{"formula": "tetragonal Y4RuRh2", "sg": "No. 139", "xc": "r²SCAN", "reflectance (450 nm) [%]": 47, "reflectance (550 nm) [%]": 44, "reflectance (633 nm) [%]": 48, "reflectance (650 nm) [%]": 50}
{"formula": "tetragonal Ba3Cu2O6", "sg": "No. 139", "xc": "r²SCAN", "mean Bader basin volume (Ba) [Å³]": 22.5, "mean Bader basin volume (Cu) [Å³]": 9.9, "mean Bader basin volume (O) [Å³]": 13.4}
{"formula": "trigonal Li3Cu4Ga2", "sg": "No. 164", "xc": "r²SCAN", "wavelength (dip in reflectance) [nm]": 400, "reflectance (dip in reflectance) [%]": 28}
{"formula": "monoclinic PtTeCl2", "sg": "No. 11", "xc": "r²SCAN+rVV10", "electrons per atom (filled shells, Cl 3p)": 5.4, "band centre from the valence band top (filled shells, Cl 3p) [eV]": -2.63}
{"formula": "tetragonal zirconium silicate", "sg": "No. 141", "xc": "r²SCAN", "gap slope with pressure [meV/GPa]": 27.8, "calculated gap slope with log volume [eV]": -6.21, "calculated least direct gap slope with log volume [eV]": -7.71, "hydrostatic bulk modulus [GPa]": 223, "experiment": "bulk modulus 227 GPa (zircon, single crystal, 298 K, assumed K' of 6.5; data considered anomalous, high-pressure X-ray diffraction)"}
{"formula": "Sc2Ru4Ga3", "sg": "C2/m", "xc": "r²SCAN", "interband ε2 (0.5 eV)": 50, "interband ε2 (0.75 eV)": 38, "interband ε2 (1 eV)": 31, "interband ε2 (1.25 eV)": 32, "interband ε2 (1.5 eV)": 31, "interband ε2 (2 eV)": 19}
{"formula": "orthorhombic Na3LiF4", "sg": "No. 65", "xc": "r²SCAN", "nearest neighbours (Li–F) [Å]": 2.14, "nearest neighbours (Na–F) [Å]": 2.23}
{"formula": "orthorhombic NiRh3", "sg": "No. 47", "xc": "r²SCAN", "colour CIELAB (L*)": 91, "colour CIELAB (a*)": 0.00, "colour CIELAB (b*)": 3, "colour CIELAB (C*)": 3}
{"formula": "orthorhombic Sr3CrN4", "sg": "No. 61", "xc": "r²SCAN", "nearest neighbours (Cr–N) [Å]": 1.72, "nearest neighbours (Sr–N) [Å]": 2.50}
{"formula": "monoclinic BiCrF5", "sg": "No. 15", "xc": "r²SCAN+U shifted to the HSE06 gap", "refractive index at 589 nm (at 31° from c)": 1.64, "refractive index at 589 nm (at 55° from a)": 1.64, "refractive index at 589 nm (along b)": 1.69}
{"formula": "NaPb2YBr8", "sg": "P2/m", "xc": "r²SCAN+rVV10", "mean Bader charge (Na) [e]": 0.88, "mean Bader charge (Pb) [e]": 1.22, "mean Bader charge (Y) [e]": 2.10, "mean Bader charge (Br) [e]": -0.68}
{"formula": "monoclinic KZnNpO5", "sg": "No. 15", "xc": "r²SCAN", "calculated least direct gap [eV]": 1.14, "calculated band gap with spin-orbit coupling [eV]": 0.80}
{"formula": "Sc3Ru3Sn2Si", "sg": "P-62m", "xc": "r²SCAN", "resistivity times mean free path along worst axis [×10⁻¹⁶ Ω m²]": 768}
{"formula": "triclinic C30H28N2S16", "sg": "No. 2", "xc": "r²SCAN+rVV10", "field gradient Vzz (N) [×10²¹ V/m²]": -9.74, "field gradient's asymmetry (N)": 0.26, "quadrupole coupling size (N) [MHz]": 4.81, "highest NQR line (N) [MHz]": 3.92}
{"formula": "monoclinic V2CoIrGe2", "sg": "No. 6", "xc": "r²SCAN", "energy above hull [meV/atom]": 26, "cohesive energy [eV/atom]": 5.27, "density [g/cm³]": 9.21, "formation energy with spin-orbit coupling [eV/atom]": -0.440}
{"formula": "monoclinic Li4ScOsO6", "sg": "No. 5", "case": "osmium-189 Mössbauer spectra", "xc": "r²SCAN", "isomer shift against a source of ¹⁸⁹Ir (Os) [mm/s]": -0.09}